{"formula": "trigonal Zr4Au2C3", "sg": "P-3m1, trigonal", "xc": "r2SCAN meta-GGA", "shear modulus of elasticity [GPa]": 93, "E [GPa]": 236}
{"formula": "Ti6RhGa", "sg": "F4132", "xc": "r2SCAN meta-GGA", "shear modulus of elasticity [GPa]": 53, "E [GPa]": 141}
{"formula": "NaRh2O4", "sg": "Pmmn", "xc": "r2SCAN meta-GGA", "shear modulus of elasticity [GPa]": 35, "E [GPa]": 93}
{"formula": "AgZnF4", "sg": "Pc", "xc": "r2SCAN meta-GGA", "shear modulus of elasticity [GPa]": 25, "E [GPa]": 68}
{"formula": "MnN", "sg": "P4/mmm", "xc": "r2SCAN meta-GGA", "shear modulus of elasticity [GPa]": 122, "E [GPa]": 300}
{"formula": "Sm2LuAu3Sb4", "sg": "I-42d", "xc": "r2SCAN meta-GGA", "shear modulus of elasticity [GPa]": 41, "E [GPa]": 107}
{"formula": "hexagonal HgF2", "sg": "P6_3mc, hexagonal", "xc": "r2SCAN+rVV10", "shear modulus of elasticity [GPa]": 16, "E [GPa]": 46}
{"formula": "tetragonal Tl4BeAl4Si2S13", "sg": "I-4c2, tetragonal", "xc": "r2SCAN meta-GGA", "shear modulus of elasticity [GPa]": 13, "E [GPa]": 31}